Simulation summary

Formula & Space group & Theory & Remark & Mixing enthalpy with respect to Imm2 In$_3$VO$_4$ and Imm2 In$_3$TaO$_4$ [meV atom⁻¹] \\
\hline
In6TaVO8 & Pmm2 & vdW-DF-C09 & doubtful: the cell and its end members may not have kept one structure & 3.468 \\